Calculated properties

TlNaI2 in P4/mmm, tetragonal, lattice fixed to that of TlInI2 by RPBE => lowest optical phonon at the zone centre (negative if imaginary) -66.69 cm⁻¹
KInP2S7 in C2, monoclinic by LDA (remark: doubtful) => hole mass (harmonic mean over directions) 1.163 m_e
Sr2TiSnO6 in I4/m, tetragonal, biaxial ε_∥ = +1.2%, (001) plane by PBE => volume 13.1 Å³ per atom
Sn2CGe in P3m1, trigonal by r²SCAN+D3(BJ) (remark: doubtful) => density of states within about 0.2 eV of the Fermi level 0.161 states/eV per atom, mean Fermi velocity 3.615 10⁵ m/s
Fe3CoNi2 in Pmmm, orthorhombic, at 7.5 gigapascals by CHGNet 0.3.0 (machine-learned potential) => volume 10.4 Å³ per atom
ordered In0.5Ga0.5Se in R3m, rhombohedral, -2.4% biaxial (0001) strain at constant perpendicular cell length by PBEsol+D3(BJ) => energy relative to the unstrained cell 11.41 meV/atom, mean in-plane stress, positive in tension -3.026 GPa
Ga2TeSe in P42/mcm by PBE => density 5.460 g/cm³, mean distance to the nearest neighbour 2.741 Å, lattice constant a 8.048 Å, lattice constant c 6.499 Å
Cu2In3 in C2/m, monoclinic by PBEsol+D3(BJ) (remark: doubtful: it includes the strain energy of another functional's geometry) => formation energy 0.17 eV per atom